First-principles data

Task: estimate the MACE-MPA-0 (machine-learned potential) result for ScAl3O6 (R3) (+3.6% uniaxial strain along [0001]).
Answer: volume per atom 9.7 A^3/atom

Q: What does LDA give for S₂SnZn (Pm) (-1.5% biaxial strain in the (010) plane)?
A: The E_strain is 1.967 meV per atom and the mean biaxial stress (tension positive) is -0.919 GPa.

Q: What does PBE give for Ca₂HfO₆Zr (P4/mmm)?
A: The elastic stiffness c33 is 341.3 GPa, the elastic stiffness c44 is 66.32 GPa, the ν (Hill average) is 0.268, the aggregate compressional wave velocity VP is 7.266 km/s, the polycrystalline transverse sound velocity is 4.089 km/s and the θD from elastic constants is 562.2 K.

Q: What does rev-vdW-DF2 give for CPtSiSn (R3m)?
A: The ρ_calc is 9.535 g/cc, the mean nearest-neighbour (NN) spacing is 2.103 Å, the a is 3.117 Å, the cell length c is 21.98 Å and the average of the 7 shortest interatomic distances from the Pt site is 2.861 Å.